First-principles data

substitutional Ga on the As site near the interface of Al₂O₃ on cation-terminated In₀.₅Ga₀.₅As(001), 0.7 Å into the In0.5Ga0.5As from interface 2, the lower cation-terminated (001) face of In0.5Ga0.5As against Al2O3, at a site bonded to 2 Ga + 2 In; r²SCAN (remark: one site in one model; one charge is only metastable; its depth differs with its charge; the same calculation in HSE06 missed its lab check); defect transition level (-1/-2) above E_V of In₀.₅Ga₀.₅As 0.55 eV